Simulation summary

1. Ca₂Ag₃ (Cmce, #64): DFT-r2SCAN unscreened Drude plasma energy 4.70 eV, unscreened plasma energy (minimum over polarisation directions) 3.85 eV, lowest plasmon energy ħω_pl 3.54 eV, transparency bandwidth above the plasmon resonance 0.00 eV, plasmonic FOM (−Re ε/Im ε) at 633 nm 1.7, total solar absorptance of an opaque surface 23 %
2. Ta₃WIr₄ (Pmmm, #47): DFT-r2SCAN unscreened Drude plasma energy 6.14 eV, unscreened plasma energy (minimum over polarisation directions) 5.51 eV, lowest plasmon energy ħω_pl 13.91 eV, total solar absorptance of an opaque surface 40 %, luminous transmittance of a 10 nm thick film 20 %, width of the hyperbolic region 0.00 eV
3. YNi₄Rh (Cmmm, #65): DFT-r2SCAN unscreened Drude plasma energy 4.12 eV, unscreened plasma energy (minimum over polarisation directions) 3.81 eV, lowest plasmon energy ħω_pl 8.83 eV, plasmonic FOM (−Re ε/Im ε) at 633 nm 0.33, total solar absorptance of an opaque surface 34 %, luminous transmittance of a 10 nm thick film 20 %
4. HfRhGe (P6̄2m, #189): DFT-r2SCAN unscreened Drude plasma energy 2.84 eV, unscreened plasma energy (minimum over polarisation directions) 2.32 eV, lowest plasmon energy ħω_pl 19.14 eV, total solar absorptance of an opaque surface 49 %, luminous transmittance of a 10 nm thick film 24 %, width of the hyperbolic region 0.00 eV
5. Mg5AuIn4 (P4/mmm): DFT-r2SCAN unscreened Drude plasma energy 8.63 eV, unscreened plasma energy (minimum over polarisation directions) 7.36 eV, lowest plasmon energy ħω_pl 11.18 eV, plasmonic FOM (−Re ε/Im ε) at 633 nm 1.9, total solar absorptance of an opaque surface 15 %, luminous transmittance of a 10 nm thick film 20 %
6. HfGe₂ (Cmcm, #63): DFT-r2SCAN unscreened Drude plasma energy 3.88 eV, unscreened plasma energy (minimum over polarisation directions) 2.45 eV, lowest plasmon energy ħω_pl 18.52 eV, total solar absorptance of an opaque surface 42 %, luminous transmittance of a 10 nm thick film 18 %, width of the hyperbolic region 0.00 eV
7. MgZr3 (P4/mmm): DFT-r2SCAN unscreened Drude plasma energy 4.12 eV, unscreened plasma energy (minimum over polarisation directions) 3.42 eV, lowest plasmon energy ħω_pl 15.37 eV, plasmonic FOM (−Re ε/Im ε) at 633 nm 0.29, total solar absorptance of an opaque surface 37 %, luminous transmittance of a 10 nm thick film 22 %
8. Sc₂Zn₆Sn₃ (P6̄2m, #189): DFT-r2SCAN unscreened Drude plasma energy 2.63 eV, lowest plasmon energy ħω_pl 13.71 eV, plasmonic FOM (−Re ε/Im ε) at 633 nm 0.11, total solar absorptance of an opaque surface 37 %, luminous transmittance of a 10 nm thick film 11 %, width of the hyperbolic region 0.00 eV
9. Sr2Ni4GeSi (P-3m1): DFT-r2SCAN unscreened Drude plasma energy 5.39 eV, unscreened plasma energy (minimum over polarisation directions) 1.51 eV, lowest plasmon energy ħω_pl 12.46 eV, plasmonic FOM (−Re ε/Im ε) at 633 nm 0.10, total solar absorptance of an opaque surface 43 %, luminous transmittance of a 10 nm thick film 38 %
10. Pd₂PtGe (Fmmm, #69): DFT-r2SCAN unscreened Drude plasma energy 2.36 eV, unscreened plasma energy (minimum over polarisation directions) 2.16 eV, lowest plasmon energy ħω_pl 23.09 eV, plasmonic FOM (−Re ε/Im ε) at 633 nm 0.04, total solar absorptance of an opaque surface 39 %, luminous transmittance of a 10 nm thick film 16 %
11. SrMg₂ZnGe (I4mm, #107): DFT-r2SCAN unscreened Drude plasma energy 4.15 eV, unscreened plasma energy (minimum over polarisation directions) 3.71 eV, lowest plasmon energy ħω_pl 12.12 eV, plasmonic FOM (−Re ε/Im ε) at 633 nm 0.08, total solar absorptance of an opaque surface 46 %, luminous transmittance of a 10 nm thick film 23 %
12. Zr₃Ni₈Pt (R3m, #160): DFT-r2SCAN unscreened Drude plasma energy 2.06 eV, lowest plasmon energy ħω_pl 14.38 eV, plasmonic FOM (−Re ε/Im ε) at 633 nm 0.35, total solar absorptance of an opaque surface 36 %, luminous transmittance of a 10 nm thick film 20 %, width of the hyperbolic region 0.00 eV
13. YAgIn₃ (I4mm, #107): DFT-r2SCAN unscreened Drude plasma energy 3.91 eV, unscreened plasma energy (minimum over polarisation directions) 2.65 eV, lowest plasmon energy ħω_pl 11.48 eV, plasmonic FOM (−Re ε/Im ε) at 633 nm 0.12, total solar absorptance of an opaque surface 37 %, luminous transmittance of a 10 nm thick film 14 %
14. Y₂CoGe₄ (Amm2, #38): DFT-r2SCAN unscreened Drude plasma energy 3.69 eV, unscreened plasma energy (minimum over polarisation directions) 2.37 eV, lowest plasmon energy ħω_pl 16.29 eV, total solar absorptance of an opaque surface 49 %, luminous transmittance of a 10 nm thick film 25 %, width of the hyperbolic region 0.00 eV
15. CoPd2Te6 (C2/m): r2SCAN+rVV10 unscreened Drude plasma energy 3.89 eV, unscreened plasma energy (minimum over polarisation directions) 3.17 eV, lowest plasmon energy ħω_pl 18.10 eV, plasmonic FOM (−Re ε/Im ε) at 633 nm 0.38, total solar absorptance of an opaque surface 35 %, luminous transmittance of a 10 nm thick film 21 %
16. Mg₂Ni₃Ga (R3̄m, #166): DFT-r2SCAN unscreened Drude plasma energy 3.84 eV, unscreened plasma energy (minimum over polarisation directions) 3.19 eV, lowest plasmon energy ħω_pl 14.11 eV, plasmonic FOM (−Re ε/Im ε) at 633 nm 0.73, total solar absorptance of an opaque surface 35 %, luminous transmittance of a 10 nm thick film 32 %
17. RhPd₄In₅ (P4/mmm, #123): DFT-r2SCAN unscreened Drude plasma energy 6.58 eV, unscreened plasma energy (minimum over polarisation directions) 6.18 eV, lowest plasmon energy ħω_pl 11.66 eV, plasmonic FOM (−Re ε/Im ε) at 633 nm 0.63, total solar absorptance of an opaque surface 33 %, luminous transmittance of a 10 nm thick film 48 %
18. Ca₂AuZn₄Si₃ (P4̄m2, #115): DFT-r2SCAN unscreened Drude plasma energy 4.66 eV, unscreened plasma energy (minimum over polarisation directions) 2.43 eV, lowest plasmon energy ħω_pl 14.00 eV, total solar absorptance of an opaque surface 45 %, luminous transmittance of a 10 nm thick film 26 %, width of the hyperbolic region 0.33 eV
19. Ca2Pt4Zn3Ga (P-4m2): DFT-r2SCAN unscreened Drude plasma energy 4.49 eV, unscreened plasma energy (minimum over polarisation directions) 3.78 eV, lowest plasmon energy ħω_pl 10.43 eV, plasmonic FOM (−Re ε/Im ε) at 633 nm 0.62, total solar absorptance of an opaque surface 34 %, luminous transmittance of a 10 nm thick film 28 %
20. Sc8Ge3AsTe4 (R-3m): DFT-r2SCAN unscreened Drude plasma energy 2.69 eV, unscreened plasma energy (minimum over polarisation directions) 2.43 eV, lowest plasmon energy ħω_pl 0.62 eV, transparency bandwidth above the plasmon resonance 0.00 eV, total solar absorptance of an opaque surface 58 %, luminous transmittance of a 10 nm thick film 36 %
21. Ca₂PdGe (P2₁/m, #11): DFT-r2SCAN unscreened Drude plasma energy 2.09 eV, unscreened plasma energy (minimum over polarisation directions) 0.95 eV, lowest plasmon energy ħω_pl 11.51 eV, plasmonic FOM (−Re ε/Im ε) at 633 nm 0.15, total solar absorptance of an opaque surface 50 %, luminous transmittance of a 10 nm thick film 39 %
22. SrIn₅Ga (P4/mmm, #123): DFT-r2SCAN unscreened Drude plasma energy 6.10 eV, unscreened plasma energy (minimum over polarisation directions) 5.83 eV, lowest plasmon energy ħω_pl 11.22 eV, plasmonic FOM (−Re ε/Im ε) at 633 nm 0.84, total solar absorptance of an opaque surface 23 %, luminous transmittance of a 10 nm thick film 18 %
23. Au5SnSi (P4/mmm): DFT-r2SCAN unscreened Drude plasma energy 6.52 eV, unscreened plasma energy (minimum over polarisation directions) 5.49 eV, lowest plasmon energy ħω_pl 11.34 eV, plasmonic FOM (−Re ε/Im ε) at 633 nm 0.68, total solar absorptance of an opaque surface 29 %, luminous transmittance of a 10 nm thick film 22 %
24. La₃Ag₂Ga₃ (Cmcm, #63): DFT-r2SCAN unscreened Drude plasma energy 2.51 eV, unscreened plasma energy (minimum over polarisation directions) 2.04 eV, lowest plasmon energy ħω_pl 12.30 eV, plasmonic FOM (−Re ε/Im ε) at 633 nm 0.07, total solar absorptance of an opaque surface 44 %, luminous transmittance of a 10 nm thick film 27 %